r2SCAN predicts that Co4NiRhIr2 (space group P4/mmm) has a site-resolved magnetic moment (Co) of 2.20 μ_B, a site-resolved magnetic moment (Ni) of 0.86 μ_B and a site-resolved magnetic moment (Rh) of 0.84 μ_B.

r2SCAN predicts that Ni3Pt4Rh2 (space group C2/m) has a site-resolved magnetic moment (Rh) of 0.88 μ_B.

r²SCAN+rVV10 gives Fr2Pa2S5 (space group Cmce) a site-resolved magnetic moment (Pa) of 0.80 μ_B.

r²SCAN+rVV10 gives ClCrSe (space group P3m1) a site-resolved magnetic moment (Cr) of 2.93 μ_B and a site-resolved magnetic moment (Se) of -0.18 μ_B.

r2SCAN predicts that MnNbPd14 (space group P4/mmm) has a site-resolved magnetic moment (Nb) of -0.11 μ_B and a site-resolved magnetic moment (Mn) of 4.17 μ_B.

r2SCAN gives TaMnIrPt (space group Pmmm) a site-resolved magnetic moment (Ta) of -0.42 μ_B, a site-resolved magnetic moment (Mn) of 3.36 μ_B, a site-resolved magnetic moment (Ir) of 0.11 μ_B and a site-resolved magnetic moment (Pt) of 0.05 μ_B.

r2SCAN predicts that Ni4SnZr (space group F-43m) has a site-resolved magnetic moment (Zr) of -0.05 μ_B and a site-resolved magnetic moment (Ni) of 0.21 μ_B.

r²SCAN+U predicts that F7Tl3W (space group R3m) has a site-resolved magnetic moment (W) of 0.97 μ_B.

r2SCAN gives Y5Ge2Sb (space group I4/mcm) a site-resolved magnetic moment (Ge) of -0.04 μ_B and a site-resolved magnetic moment (Sb) of -0.05 μ_B.

r²SCAN+U gives CoCrCuO4 (space group P4_122) a site-resolved magnetic moment (Cu) of -0.90 μ_B, a site-resolved magnetic moment (Co) of 2.42 μ_B and a site-resolved magnetic moment (Cr) of 2.38 μ_B.

r²SCAN+rVV10 gives CeS6Sb2Tl3 (space group C2/m) a site-resolved magnetic moment (Ce) of 0.99 μ_B.

r2SCAN predicts that Ba2O6ScSn (space group Fm-3m) has a site-resolved magnetic moment (O) of 0.17 μ_B.

r2SCAN gives Co2HfSc (space group Fm-3m) a site-resolved magnetic moment (Sc) of -0.27 μ_B, a site-resolved magnetic moment (Hf) of -0.28 μ_B and a site-resolved magnetic moment (Co) of 1.23 μ_B.

r²SCAN+rVV10 predicts that Br6NaPaRb (space group P-31c) has a site-resolved magnetic moment (Pa) of 0.97 μ_B.

r2SCAN gives B2FeMg2Ni5 (space group P4/mbm) a site-resolved magnetic moment (Fe) of 3.05 μ_B.

r2SCAN predicts that BrCo2La2 (space group P-6m2) has a site-resolved magnetic moment (La) of -0.11 μ_B.

r2SCAN predicts that Co3IrNi4 (space group C2/m) has a site-resolved magnetic moment (Ir) of 0.58 μ_B.

r2SCAN gives CaCu5-type lanthanum pentanickel (space group P6/mmm) a site-resolved magnetic moment (La) of -0.08 μ_B.

r2SCAN predicts that Co3MnZn2 (space group Cmmm) has a site-resolved magnetic moment (Mn) of 3.25 μ_B.

r2SCAN gives CoCu2Ni3 (space group P-3m1) a site-resolved magnetic moment (Co) of 2.06 μ_B and a site-resolved magnetic moment (Ni) of 0.70 μ_B.

r2SCAN predicts that MnN8Na4Np3 (space group P-1) has a site-resolved magnetic moment (Mn) of 3.34 μ_B.

r2SCAN gives CsCuF6Rb (space group C2) a site-resolved magnetic moment (Cu) of 0.53 μ_B.

r2SCAN gives Co6Hf5Zr (space group Immm) a site-resolved magnetic moment (Zr) of -0.19 μ_B.

r²SCAN+U predicts that CoMg2O8V2 (space group Cmce) has a site-resolved magnetic moment (Co) of 2.59 μ_B and a site-resolved magnetic moment (V) of 0.04 μ_B.

r2SCAN predicts that Co4SnTi (space group F-43m) has a site-resolved magnetic moment (Ti) of -0.74 μ_B, a site-resolved magnetic moment (Co) of 1.81 μ_B and a site-resolved magnetic moment (Sn) of 0.05 μ_B.

r²SCAN+U predicts that Br6RbTl2U (space group R3) has a site-resolved magnetic moment (U) of 2.79 μ_B.

r2SCAN gives Co2HfY (space group P4/mmm) a site-resolved magnetic moment (Y) of -0.22 μ_B, a site-resolved magnetic moment (Hf) of -0.27 μ_B and a site-resolved magnetic moment (Co) of 1.30 μ_B.

r²SCAN+rVV10 predicts that Tl3InNp2S6 (space group C2/m) has a site-resolved magnetic moment (In) of 0.03 μ_B and a site-resolved magnetic moment (Np) of 3.61 μ_B.

r2SCAN predicts that Fe4Rh5Pt (space group P4/mmm) has a site-resolved magnetic moment (Pt) of 0.42 μ_B.

r²SCAN+rVV10 predicts that C12H20N2O2 (space group C2/c) has a site-resolved magnetic moment (O) of 0.27 μ_B and a site-resolved magnetic moment (N) of 0.23 μ_B.

r²SCAN+U gives MoNa2O6Sc2 (space group C2/m) a site-resolved magnetic moment (Mo) of 1.13 μ_B.

r²SCAN+rVV10 predicts that LiMn2ZrSe6 (space group P-3m1) has a site-resolved magnetic moment (Mn) of 3.67 μ_B.